Simulation summary

Formula; Case; Method; Peak restoring force on the SiF group [eV/Å]; Outward z-displacement of SiF at the point of maximum force [Å]; Polar ejection angle θ of SiF at the moment of escape [°]; in-plane COM kinetic energy of the outgoing SiF as it escapes the surface [eV]; Internal (rotational + vibrational) kinetic energy of the ejected SiF as it comes clear [eV]; Total kinetic energy of the slab atoms at the moment the SiF comes clear [eV]
Si(100)-(2×1), with one Cl on each dimer atom, then modified (Cl replaced by F: 6.8 per nm²); recoil ejection of SiF from the surface, kick along the outward normal to the group SiF as a whole, which has 3 Si-Si bonds to the surface and whose Si lies 1.51 Å below the highest atom, 1.18 nm² cell at 0 K, one trajectory after a recoil of 8.553 eV; r²SCAN molecular dynamics; 4.66; 1.11; 23; 0.16; 0.16; 0.79